Task: estimate the DFT-PBE result for Pb$_2$SrZr$_3$O$_9$ (space group P4/mmm).
Answer: formation energy -2.7 eV/atom

Task: estimate the revPBE+D3(BJ) result for ordered Cd$_{0.75}$Zn$_{0.25}$Te (space group Cm) (remark: doubtful: it includes the strain energy of another functional's geometry).
Answer: formation energy -0.3 eV/atom

In the lab, BN (phase not stated) shows a formation enthalpy of -1.318 eV/atom (298 K).
Task: estimate the rev-vdW-DF2 result for boron nitride (BN) (space group Fmm2).
Answer: formation energy -1.4 eV/atom

Task: estimate the DFT (LDA) result for Ti2Re2SSe7 (space group P3m1) (remark: doubtful: it includes the strain energy of another functional's geometry).
Answer: formation energy -0.6 eV/atom

Task: estimate the PET-MAD-S 1.6 (machine-learned potential) result for Ca3F2Br4 (space group I4/mmm).
Answer: formation energy -2.8 eV/atom

Q: What does LAK give for Al$_4$TaC$_4$ (space group P$\bar{3}$m1) (remark: doubtful: it includes the strain energy of another functional's geometry)?
A: The formation energy is -0.3 eV/atom.

Q: What does PET-OMat-S (machine-learned potential) give for ordered W$_{0.25}$Mo$_{0.75}$Se$_2$ (space group Pm) (remark: doubtful: it includes the strain energy of another functional's geometry)?
A: The formation energy is -0.5 eV/atom.

Task: estimate the DFT (LDA) result for TaNbMo$_2$C$_2$ (space group P3m1) (P3m1 order with 20% unlike pairs).
Answer: formation energy -0.4 eV/atom

Q: What does DFT-PBEsol give for In$_4$N$_3$P (space group P3m1)?
A: The formation energy is 0.0 eV/atom.

Task: estimate the vdW-DF2 result for RhFe (space group Cmmm) (remark: doubtful: it includes the strain energy of another functional's geometry).
Answer: formation energy 0.3 eV/atom

Q: What does DFT-PBE give for Cu$_2$ScAlO$_4$ (space group P$\bar{3}$m1)?
A: The formation energy is -2.1 eV/atom.

Task: estimate the DFT (LDA) result for Li$_2$AgPb (space group F$\bar{4}$3m).
Answer: formation energy -0.3 eV/atom

Task: estimate the DFT-PBEsol result for Cd4Hg2SeS5 (space group P3m1).
Answer: formation energy -0.5 eV/atom

Task: estimate the DFT-PBEsol result for LaSb$_3$O$_8$ (space group Cm).
Answer: formation energy -1.9 eV/atom

Q: What does PBE+D3 give for Mg6Zn2BN (space group P4/mmm) (remark: doubtful: it includes the strain energy of another functional's geometry)?
A: The formation energy is 0.0 eV/atom.

Q: What does SevenNet-0 (machine-learned potential) give for AgSbZr2O6 (space group P4/mmm)?
A: The formation energy is -2.0 eV/atom.